DFT results

| crystal | system | method | remark | result |
|---|---|---|---|---|
| S-doped InSb (F-43m, 9.0×10²⁰ cm⁻³, 6.25% of Sb sites substituted) | non-SOC calculation, ordered array of charge-neutral dopants, undoped r2SCAN+rVV10 cell parameters | TASK on r²SCAN geometries | not checked against measurements | ΔE of the lowest split CBM level (doped minus undoped) -0.358 eV; spectral weight of the lowest level of the split conduction band edge 91 %; shift of the second-lowest split CBM level upon doping 1.631 eV; fraction of conduction-band-edge spectral weight in the second lowest of the split levels 7 % |
| 2H-MoTe₂ (space group P63/mmc) with Hf replacing 4.17% of the Mo atoms (5.4×10²⁰ cm⁻³) | bulk layered host, neutral dopants in periodic supercell geometry, lattice held at undoped r2SCAN+rVV10 values, site sym. mm2, w/o SOC | TASK on r²SCAN+rVV10 geometries | not checked against measurements; another form is close in energy, and other methods may prefer it | doping-induced shift of the lowest majority-spin CBM sublevel -0.392 eV; majority-spin spectral weight of the lowest CBM sublevel 7 %; dopant-induced energy shift of the second-lowest level arising from conduction-band-edge splitting in the majority-spin channel -0.056 eV; majority-spin spectral weight of the second-lowest level of the split bottom of the conduction band 18 %; doping-induced shift of the third-lowest level into which the conduction band edge splits, majority spin 0.011 eV; SW of the third-lowest conduction-band-edge sublevel, majority spin 51 % |
| AlP (F-43m) with 6.25% of the P atoms replaced by O (1.5×10²¹ cm⁻³) | without spin-orbit coupling, r2SCAN cell size and shape kept as before doping, periodically spaced neutral dopants, local point group 3m | TASK on r²SCAN geometries | not checked against measurements | doping-induced shift of the lowest majority-spin CBM sublevel -1.220 eV; majority-spin spectral weight of the lowest CBM sublevel 10 %; dopant-induced energy shift of the second-lowest level arising from conduction-band-edge splitting in the majority-spin channel 0.000 eV; majority-spin spectral weight of the second-lowest level of the split bottom of the conduction band 65 %; doping-induced shift of the third-lowest level into which the conduction band edge splits, majority spin 0.447 eV; SW of the third-lowest conduction-band-edge sublevel, majority spin 19 % |
| N-doped InSb (F-43m, 4.5×10²⁰ cm⁻³, 3.12% of Sb sites substituted) | non-SOC calculation, ordered array of charge-neutral dopants, undoped r2SCAN+rVV10 cell parameters | HSE06 on r²SCAN geometries | not checked against measurements; the doped cell's gap is inverted; the doped cell is a semimetal | ΔE of the lowest split CBM level (doped minus undoped) -0.548 eV; spectral weight of the lowest level of the split conduction band edge 64 %; shift of the second-lowest split CBM level upon doping 0.528 eV; fraction of conduction-band-edge spectral weight in the second lowest of the split levels 25 % |
| 4H-SiC (space group P6₃mc) in which S replaces 6.25% of the C atoms (3.0×10²¹ cm⁻³) | neutral dopant in a periodic supercell, hexagonal site with 4 Si neighbors, undoped r2SCAN lattice parameters, 3m site symmetry, without SOC | r2SCAN | not checked against measurements; the structure may be peculiar to so small a cell; another form is close in energy, and other methods may prefer it; the conduction band edge is ill-defined | ΔE of the lowest split CBM level (doped minus undoped) -2.473 eV; spectral weight of the lowest level of the split conduction band edge 13 %; shift of the second-lowest split CBM level upon doping -0.271 eV; fraction of conduction-band-edge spectral weight in the second lowest of the split levels 16 %; energy shift upon doping of the third-lowest level of the split conduction band minimum -0.131 eV; percentage spectral weight of the third-lowest split CBM level 41 % |
| 3C-SiC (F-43m) containing 3.0×10²¹ cm⁻³ of substitutional Zn_C (6.25% of the C sublattice) | periodic charge-neutral doping, pristine r2SCAN lattice constants, SOC not included | TASK on r²SCAN geometries | not checked against measurements; the conduction band edge is ill-defined | shift due to doping of the lowest-lying minority-spin state of the split conduction band minimum (CBM) -0.193 eV; weight of the conduction band minimum (CBM) state in its lowest split level, minority spin 28 %; doping-induced shift of the second-lowest level of the split conduction band edge (minority spin) 0.391 eV; minority-spin spectral weight of the second-lowest CBM sublevel 63 % |
| GaAlAs2 (P-4m2) with Cd on 6.25% of the Ga sites (6.8×10²⁰ cm⁻³) | ordered alloy, periodic array of neutral dopants, at the undoped r2SCAN lattice, no spin-orbit coupling | r2SCAN | not checked against measurements | ΔE of the lowest split CBM level (doped minus undoped) 0.040 eV; spectral weight of the lowest level of the split conduction band edge 74 %; shift of the second-lowest split CBM level upon doping 0.254 eV; fraction of conduction-band-edge spectral weight in the second lowest of the split levels 13 %; energy shift upon doping of the third-lowest level of the split conduction band minimum 0.518 eV; percentage spectral weight of the third-lowest split CBM level 8 % |
| GaP (F-43m) with C on 6.25% of the Ga sites (1.5×10²¹ cm⁻³) | periodic array of neutral dopants, at the undoped r2SCAN lattice, no spin-orbit coupling | TASK on r²SCAN geometries | not checked against measurements | doping-induced shift of the lowest majority-spin CBM sublevel -0.807 eV; majority-spin spectral weight of the lowest CBM sublevel 11 %; dopant-induced energy shift of the second-lowest level arising from conduction-band-edge splitting in the majority-spin channel -0.140 eV; majority-spin spectral weight of the second-lowest level of the split bottom of the conduction band 66 %; doping-induced shift of the third-lowest level into which the conduction band edge splits, majority spin 0.947 eV; SW of the third-lowest conduction-band-edge sublevel, majority spin 10 % |
| Ga-doped wurtzite CdS (P6₃mc) with 6.25% of the Cd sites replaced by Ga (1.2×10²¹ cm⁻³) | non-SOC calculation, ordered array of charge-neutral dopants, undoped r2SCAN+rVV10 cell parameters | r2SCAN | not checked against measurements | ΔE of the lowest split CBM level (doped minus undoped) -0.277 eV; spectral weight of the lowest level of the split conduction band edge 85 %; shift of the second-lowest split CBM level upon doping 0.809 eV; fraction of conduction-band-edge spectral weight in the second lowest of the split levels 13 % |
| MgZnO₂ (Pmc21) with 12.5% of the Mg sites occupied by W (2.6×10²¹ cm⁻³) | ordered-alloy model without spin-orbit coupling, periodic arrangement of neutral dopant atoms, undoped bulk r2SCAN cell dimensions | LAK on r²SCAN geometries | not checked against measurements; the host is distorted throughout the cell; the conduction band edge is ill-defined | doping-induced shift of the lowest majority-spin CBM sublevel -1.502 eV; majority-spin spectral weight of the lowest CBM sublevel 43 %; dopant-induced energy shift of the second-lowest level arising from conduction-band-edge splitting in the majority-spin channel 0.933 eV; majority-spin spectral weight of the second-lowest level of the split bottom of the conduction band 46 % |
| InAs (F-43m) with Cl on 3.12% of the As sites (5.6×10²⁰ cm⁻³) | periodic array of neutral dopants, at the undoped r2SCAN+rVV10 lattice, site symmetry mm2, no spin-orbit coupling | HSE06 on r²SCAN geometries | not checked against measurements; the host is distorted throughout the cell; the conduction band edge is ill-defined | ΔE of the lowest split CBM level (doped minus undoped) -0.964 eV; spectral weight of the lowest level of the split conduction band edge 18 %; shift of the second-lowest split CBM level upon doping -0.359 eV; fraction of conduction-band-edge spectral weight in the second lowest of the split levels 7 %; energy shift upon doping of the third-lowest level of the split conduction band minimum 0.284 eV; percentage spectral weight of the third-lowest split CBM level 66 % |
| HfS2 (P-3m1) with N on 2.08% of the S sites (6.2×10²⁰ cm⁻³) | bulk layered crystal, periodic array of neutral dopants, at the undoped r2SCAN+rVV10 lattice, no spin-orbit coupling | r²SCAN on r²SCAN+rVV10 geometries | not checked against measurements | ΔE of the lowest split CBM level (doped minus undoped) -0.041 eV; spectral weight of the lowest level of the split conduction band edge 65 %; shift of the second-lowest split CBM level upon doping 0.325 eV; fraction of conduction-band-edge spectral weight in the second lowest of the split levels 20 %; energy shift upon doping of the third-lowest level of the split conduction band minimum 0.528 eV; percentage spectral weight of the third-lowest split CBM level 11 % |